Calculated properties

DFT-HSE06 run on beta-Si3N4, Si antisite on the N site neighboring Ti substituting for Si, charge +3, spin 1, on the N site with 3 Si at a mean 1.74 Å, about Cs symmetry, nucleus: Si with 4 N at 1.72 to 1.80 Å, 3.67 Å from the atom with the most spin, mean of 2 alike (remark: the isotropic part lacks core polarization) finished: A_iso(²⁹Si) = -2.76 MHz, anisotropic part b of the silicon-29 hyperfine interaction (where A∥ = a + 2b) = -0.42 MHz
LAK on r2SCAN geometries run on amorphous oxide with a metal composition of In:Ga:Zn = 10:1:1, O atom (bonded to 2 In and 1 Ga; 3.66 Å from the defect) at an O vacancy holding one H (charge -1; as H on metal; the missing O was bonded to 4 In; nearest metals In at 2.0 Å, In at 2.5 Å, In at 2.5 Å, Ga at 2.7 Å and In at 3.2 Å) (remark: such values missed their lab check; a learned potential made the glass; it may ionize in a larger cell; metals trap two of the electrons, and in HSE06 such forms are almost never as stable as charge +1; includes a lasting rearrangement of the glass) finished: ¹⁷O QCC (C_Q) = 4.26 MHz
HISS run on N_O with added F near the a-HfO2/a-In2O3 interface, 0.6 Å into the amorphous In2O3 from interface 1 (remark: one site in one model; includes a wider rearrangement of the stack; its depth differs with its charge; not checked against measurements) finished: dissociation energy for release of a free F atom, defect charge q = +1 in both initial and final states = 3.89 eV, dissociation energy for release of a free F atom, defect charge q = 0 in both initial and final states = 3.72 eV
r2SCAN on HSE06 geometries run on wurtzite GaN (space group P63mc), Ca on Ga's site next to Fe on Ga's site, charge +1, spin 5/2, about Cs symmetry, nucleus: Ga with 4 N at 1.94 to 1.97 Å, 3.17 Å from the atom with the most spin, mean of 2 alike (remark: the ground state is unsure; the isotropic part lacks core polarization; in a test radical the isotropic part was over 25% off the all-electron value) finished: A_iso(⁶⁹Ga) = 8.63 MHz, ⁶⁹Ga anisotropic hyperfine parameter b (A∥ = a + 2b) = 0.95 MHz
PBEsol on HSE06 geometries run on a-Al2O3 on a-InGaZnO4, interstitial O (charge +1; spin moment 1 μB; 5.5 Å into the amorphous InGaZnO4 from the interface; nearest its centre are O at 0.0 Å, O at 1.3 Å and Ga at 2.0 Å) in a stack (remark: atoms' shifts narrowly missed their lab check; one small model of the interface; includes a wider rearrangement of the stack) finished: defect-induced initial-state Zn 2p CLS of a single atom at 3.0 Å from the centre of the defect = 0.44 eV, defect-induced initial-state O 1s CLS of a single atom at 3.1 Å from the centre of the defect = 0.35 eV, defect-induced initial-state Zn 2p CLS of a single atom at 3.1 Å from the centre of the defect = 0.21 eV, defect-induced O 1s core-level binding energy shift (initial-state approximation, single atom at 3.2 Å from the defect centre, lower-valued of 2 groups there) = 0.08 eV, mean defect-induced chemical shift of the oxygen 1s binding energy (initial state, 2 atoms, higher-valued of 2 environments at 3.2 Å from the defect centre) = 0.24 eV, defect-induced initial-state Zn 2p CLS of a single atom at 3.2 Å from the centre of the defect = 0.33 eV
binary-encounter-Bethe (BEB) theory on G0W0 levels//ωB97X-D3(BJ) run on gaseous Mo(PMe3)2, name: bis(trimethylphosphine)molybdenum (remark: not checked against measurements; G0W0's first level is far from the vertical ionization energy) finished: Maxwellian EII rate coefficient at kT_e = 2 eV = 1.5e-14 m³/s, Maxwellian EII rate coefficient at kT_e = 3 eV = 4.4e-14 m³/s, Maxwellian EII rate coefficient at kT_e = 5 eV = 1.3e-13 m³/s, Maxwellian EII rate coefficient at kT_e = 10 eV = 4.2e-13 m³/s
PBE0-D3(BJ) on r2SCAN+rVV10 geometries run on amorphous La2Si2O7, reaction La-O + HBr → La-Br + H-O of one molecule with one La-O bond, at one 2.41 Å bond picked for a low transition state, with the attacked La bonded to 7 O, and the leaving O to 1 Si and 2 La at angles of 97° and 121° to the bond (remark: the same calculation in r2SCAN+rVV10 missed its lab check on reaction energies; a learned potential made the glass; other bonds change too; the search is unsure in glasses with a metal; the molecule falls apart with no barrier; the attacked bond doesn't fully break) finished: overall reaction energy from the free gas molecule and guest-free glass to the product (negative if downhill) = -1.53 eV
r2SCAN+rVV10 run on bixbyite In2O3(111), hydroxylated, bridging OH at 3.4 per nm², etch step *In + *OH + HCl(g) + H2O(g) → *In-Cl + H2O(g) + H2O(g) (HCl turning OH into H2O, with H2O as the proton's relay), 1.78 nm² cell finished: length of the newly formed In–Cl bond in the product = 2.63 Å
DFT-r2SCAN run on Ge at the Cu(111)/α-Al2O3(0001) coincidence interface with Al-terminated α-Al2O3, most stable site, one solute atom per 0.72 nm², matched at 13:4 surface cells, rotated by 13.9°, Al2O3 strained by -4.2% and -4.2% (remark: an idealized interface, with no sites tried inside the Al2O3) finished: d_min(Ge-Cu) at the Ge solute = 2.25 Å, net atomic charge of the Ge solute (Bader) = -0.07 e, Voronoi polyhedral volume of the Ge solute atom = 12.2 Å3
r2SCAN+rVV10 run on hydroxylated α-phase Al2O3(0001) at 15.3 bridging OH per nm², reaction O-H* + SiMe(NMe2)3 → O-SiMe(NMe2)2* + HNMe2 (first ligand exchange), 1.37 nm² cell (remark: this method missed its lab check on barriers) finished: ΔE‡ relative to the adsorbed reactants = 2.11 eV, E_TS relative to the separated reactants = 1.27 eV, transition-state energy relative to the adsorbed products = 2.52 eV, overall E_a (max. rise from any state to a later state, incl. desorption) = 2.11 eV
transition-state theory on ωB97M-V//r2SCAN+rVV10 run on clean InAs(110) surface, etch step *AsH2 + *AsH → *As + AsH3(g) (AsH3 forming from AsH2 and a neighbouring AsH; once the site has reacted with 3 HBr), 1.57 nm² cell (remark: not checked against measurements; a higher saddle may lie on the way; the initial surface may have a lower form) finished: log10 of the barrier-crossing rate constant in s⁻¹ at 25 °C = -14.9, log10 of the barrier-crossing rate constant in s⁻¹ at 250 °C = -2.7, log10 of the barrier-crossing rate constant in s⁻¹ at 600 °C = 3.9
ωB97M-V/C-PCM//B3LYP-D4 run on H3O⁺-assisted cleavage of the Ti–O bond by HF in water for the Ti(OH)F2-OTi(OH)3 cluster model of TiO2, 3 further explicit waters, etchant at 1 mol/L, its parts already together, a path on which the metal first binds the new group (remark: this method missed its lab check; includes the metal's uptake of water; the metal may hold too few waters; forms with a further bridge, which can be much lower, were left out) finished: free energy of the pre-reaction complex with respect to the isolated reactants at 25 °C = -58.3 kJ mol⁻¹, ΔG at 25 °C from the separated reactants to the first transition state (Ti–F bond formation with hydrogen transfer) = -43.7 kJ mol⁻¹, free energy of intermediate 1 (bond not yet cleaved, new ligand other than water bound to the metal) at 25 °C with respect to the separated reactants = -112.0 kJ mol⁻¹, ΔG(TS2, 2 H transfers) vs. separated reactants at 25 °C = -53.2 kJ mol⁻¹, Gibbs free energy change at 25 °C from the separated reactants to the second intermediate, with the bond intact and a new non-water ligand on the metal center = -82.5 kJ mol⁻¹, Gibbs free energy change from the isolated reactants to transition state 3 (titanium–oxygen bond scission) at 25 °C = -48.2 kJ mol⁻¹
DFT-r2SCAN run on amorphous In-Ga mixed oxide with a molar In-to-Ga ratio of 2:1, O atom (bonded to 1 In and 2 Ga; 2.60 Å from the defect) at an O vacancy with one H 4.3 Å away (charge -1; as H on metal; the missing O was bonded to 2 In and 1 Ga; the metals nearest to the vacant site are In at 1.8 Å, In at 2.0 Å, In at 2.2 Å, In at 2.3 Å and In at 3.8 Å) (remark: such values missed their lab check; a learned potential made the glass; it may ionize in a larger cell; metals trap two of the electrons, and in HSE06 such forms are almost never as stable as charge +1) finished: ¹⁷O QCC (C_Q) = 5.62 MHz, EFG asymmetry parameter η = 0.21
PBEsol on HSE06 geometries run on wurtzite AlN, Ga substituting for Al neighboring the N self-interstitial, charge +2, spin 1/2, about C1 symmetry, nucleus: Al with 5 N at 1.85 to 2.27 Å, 1.94 Å from the atom with the most spin finished: quadrupole coupling constant C_Q(²⁷Al) = 16.2 MHz, atomic spin population (Voronoi partitioning) = 0.014 electrons
HSE06 on r2SCAN geometries run on amorphous Ga-Zn mixed oxide with a molar Ga-to-Zn ratio of 1:5, O atom (bonded to 1 Ga and 2 Zn; to 1 Ga and 3 Zn without the defect; 3.60 Å from the defect) at interstitial H (charge +1; as a hydroxyl; nearest metals Zn at 2.4 Å, Zn at 2.5 Å, Zn at 2.5 Å, Zn at 2.6 Å and Zn at 2.8 Å) (remark: such values missed their lab check; a learned potential made the glass; includes a lasting rearrangement of the glass) finished: ¹⁷O QCC (C_Q) = 4.14 MHz
r2SCAN with semicore states run on amorphous InGaZnO4 (cooled at 3 K/ps), O atom (bonded to 1 In, 1 Ga and 2 Zn at 1.87 to 2.37 Å), defect-free, quenched sample 6 (remark: such values missed their lab check; a learned potential made the glass) finished: ¹⁷O QCC (C_Q) = 2.90 MHz